{"compound": "Ba₂SnOF₆", "space_group": "Cc", "method": "DFT (r2SCAN)", "maximum Pockels coefficient r_max [pm/V]": 1.04, "max. electro-optic FOM (n³r) [pm/V]": 4.34, "largest n³r divided by the dielectric constant along the field [pm/V]": 0.41}
{"compound": "Cu2MgTiSe4", "space_group": "I-42m", "method": "DFT (r2SCAN)", "maximum Pockels coefficient r_max [pm/V]": 5.57, "max. electro-optic FOM (n³r) [pm/V]": 166, "largest n³r divided by the dielectric constant along the field [pm/V]": 13.5}
{"compound": "Rb6Si10O23", "space_group": "Amm2", "method": "DFT (r2SCAN)", "maximum Pockels coefficient r_max [pm/V]": 1.65, "max. electro-optic FOM (n³r) [pm/V]": 6.03, "largest n³r divided by the dielectric constant along the field [pm/V]": 0.95}
{"compound": "ZrS₂", "space_group": "P6₃mc", "method": "r2SCAN and r2SCAN+rVV10", "maximum Pockels coefficient r_max [pm/V]": 1.57, "max. electro-optic FOM (n³r) [pm/V]": 22.8, "largest n³r divided by the dielectric constant along the field [pm/V]": 2.99}
{"compound": "CoAsS", "space_group": "P2₁3", "method": "DFT (r2SCAN)", "maximum Pockels coefficient r_max [pm/V]": 0.18, "max. electro-optic FOM (n³r) [pm/V]": 15.0, "largest n³r divided by the dielectric constant along the field [pm/V]": 0.65, "refractive index (RI)": 4.336}
{"compound": "tetragonal Mg₂TiO₄", "method": "DFT (r2SCAN)", "maximum Pockels coefficient r_max [pm/V]": 0.34, "max. electro-optic FOM (n³r) [pm/V]": 2.50, "largest n³r divided by the dielectric constant along the field [pm/V]": 0.19}
{"compound": "CuBe₂GaTe₄", "space_group": "I4̄2m", "method": "r2SCAN and r2SCAN+rVV10", "maximum Pockels coefficient r_max [pm/V]": 2.32, "max. electro-optic FOM (n³r) [pm/V]": 59.3, "largest n³r divided by the dielectric constant along the field [pm/V]": 5.79}
{"compound": "α-quartz-type GaAsO₄", "space_group": "P3₁21", "method": "DFT (r2SCAN)", "maximum Pockels coefficient r_max [pm/V]": 1.02, "max. electro-optic FOM (n³r) [pm/V]": 5.01, "largest n³r divided by the dielectric constant along the field [pm/V]": 0.83}
{"compound": "ZnAlON", "space_group": "Pca2₁", "method": "DFT (r2SCAN)", "maximum Pockels coefficient r_max [pm/V]": 1.87, "max. electro-optic FOM (n³r) [pm/V]": 15.9, "largest n³r divided by the dielectric constant along the field [pm/V]": 1.58}
{"compound": "Zn(NH₃)CO₃", "space_group": "Pna2₁", "method": "r2SCAN and r2SCAN+rVV10", "maximum Pockels coefficient r_max [pm/V]": 2.55, "max. electro-optic FOM (n³r) [pm/V]": 9.35, "largest n³r divided by the dielectric constant along the field [pm/V]": 1.88}
{"compound": "DyNiBi", "space_group": "F4̄3m", "method": "DFT (r2SCAN)", "maximum Pockels coefficient r_max [pm/V]": 8.87, "max. electro-optic FOM (n³r) [pm/V]": 782, "largest n³r divided by the dielectric constant along the field [pm/V]": 34.5, "refractive index (RI)": 4.449}
{"compound": "K₃TaF₈", "space_group": "P6₃mc", "method": "DFT (r2SCAN)", "maximum Pockels coefficient r_max [pm/V]": 0.18, "max. electro-optic FOM (n³r) [pm/V]": 0.56, "largest n³r divided by the dielectric constant along the field [pm/V]": 0.09}
{"compound": "Ba₃SrZn₂W₂O₁₂", "space_group": "R3m", "method": "DFT (r2SCAN)", "maximum Pockels coefficient r_max [pm/V]": 0.92, "max. electro-optic FOM (n³r) [pm/V]": 8.88, "largest n³r divided by the dielectric constant along the field [pm/V]": 0.25}
{"compound": "Al₂Se₃", "space_group": "Cc", "method": "DFT (r2SCAN)", "maximum Pockels coefficient r_max [pm/V]": 1.78, "max. electro-optic FOM (n³r) [pm/V]": 22.3, "largest n³r divided by the dielectric constant along the field [pm/V]": 2.20}
{"compound": "CuAlGeSe₄", "space_group": "I4̄", "method": "DFT (r2SCAN)", "maximum Pockels coefficient r_max [pm/V]": 3.92, "max. electro-optic FOM (n³r) [pm/V]": 93.6, "largest n³r divided by the dielectric constant along the field [pm/V]": 8.91}
{"compound": "Zr₂NiRuSb₂", "space_group": "I4̄2d", "method": "DFT (r2SCAN)", "maximum Pockels coefficient r_max [pm/V]": 0.65, "max. electro-optic FOM (n³r) [pm/V]": 47.4, "largest n³r divided by the dielectric constant along the field [pm/V]": 1.84}